Computed values

optB88-vdW run on CrCoCu (#44), (1 0 0) face, 3.7-Å-thick slab (remark: doubtful: it includes the strain energy of another functional's geometry) finished: surface energy γ = 2.85 J/m²
PW91 run on alpha-quartz SiO2 (#154), (0001) face, 5.4-Å-thick slab (remark: doubtful: it includes the strain energy of another functional's geometry) finished: surface energy γ = 2.22 J/m²; vs experiment: SiO2 (quartz, P3121): mean surface energy = 0.78 J/m² (powder)
PET-MAD-S 1.6 (machine-learned potential) run on LuNi2B2C (#139), (1 0 0) face, 6.9-Å-thick slab finished: surface energy γ = 2.41 J/m²
MACE-MPA-0+D3(BJ) (machine-learned potential) run on ilmenite CdSnO3 (R-3), (11-20) surface, 11.0 Å film finished: surface energy γ = 1.41 J/m²
DFT-PBEsol run on half-Heusler MnPtSb, (1 1 0) face, 4.3-Å-thick slab finished: surface energy γ = 1.22 J/m²
DFT-PBE run on Sr2NiWO6 (#87), (1 0 0) face, 11.2-Å-thick slab (remark: not the ground state) finished: surface energy γ = 0.99 J/m²
DFT (LDA) run on LiMoC2 (#166), (11-20) face, 7.7-Å-thick slab (remark: doubtful: it includes the strain energy of another functional's geometry) finished: surface energy γ = 0.87 J/m²
DFT (LDA) run on hcp Ru (#194), (10-10) face, 11.6-Å-thick slab finished: surface energy γ = 3.59 J/m²
MACE-MPA-0 (machine-learned potential) run on zinc-blende FeN (#216), (1 1 0) face, 16.2-Å-thick slab finished: surface energy γ = 0.78 J/m²
DFT (LDA) run on MnP-type IrSi (Pnma), (001) surface, 12.6 Å film (remark: doubtful: it includes the strain energy of another functional's geometry) finished: surface energy γ = 2.80 J/m²
r2SCAN+rVV10 run on Al2CO (#187), (11-20) face, 5.2-Å-thick slab (remark: doubtful: it includes the strain energy of another functional's geometry) finished: surface energy γ = 1.64 J/m²
r2SCAN+D3(BJ) run on ScAlO3 (#161), (11-20) face, 10.2-Å-thick slab finished: surface energy γ = 1.96 J/m²